DFT results

r²SCAN run on TaMoN (space group P4/nmm, #129), P on the N site, 1 out of 8 finished: density of states within about 0.4 eV of the Fermi level = 0.264 states/eV per atom